PET-OMat-S (machine-learned potential) predicts that Ba2BrP in No. 166 (remark: without LO-TO splitting) has a maximum zone-center phonon frequency (no LO-TO splitting) of 210 cm⁻¹. r²SCAN+rVV10 predicts that Ga2PtRu in No. 123 has a formation enthalpy of -0.54 eV/atom.